First-principles data

HSE06 on r2SCAN+rVV10 geometries run on bilayer of WSiGeN4 (N-Si-N-W-N-Ge-N from the bottom) on WSi2N4 in AbBcBbA BcCaCcB stacking, sites labeled bottom to top, uppercase for anions and lowercase for cations, strained to the same lattice parameter (remark: not checked against measurements) finished: absolute Γ-point VBM position (referenced to the vacuum above) = -5.872 eV, fraction of the VBM state localized on layer 1 from the bottom = 91 %, fraction of the VBM state localized on layer 2 from the bottom = 9 %, conduction band edge at K with respect to the vacuum level above the slab = -3.536 eV, wavefunction weight on layer 1 from the bottom at the conduction band edge Ec = 0.00 %, wavefunction weight on layer 2 from the bottom at the conduction band edge Ec = 100 %
HSE06 on r2SCAN+rVV10 geometries run on antiparallel heterostructure with CdI2-type ZnBr2 as the upper layer and HfSe2 as the lower layer, AbC AcB stacked, sites labeled bottom to top, uppercase for anions and lowercase for cations, strained to the same lattice parameter (remark: not checked against measurements) finished: absolute Γ-point VBM position (referenced to the vacuum above) = -5.993 eV, fraction of the VBM state localized on layer 1 from the bottom = 100 %, fraction of the VBM state localized on layer 2 from the bottom = 0.00 %, vacuum-aligned CBM at M (top-side vacuum reference) = -4.741 eV, wavefunction weight on layer 1 from the bottom at the conduction band edge Ec = 100 %, wavefunction weight on layer 2 from the bottom at the conduction band edge Ec = 0.00 %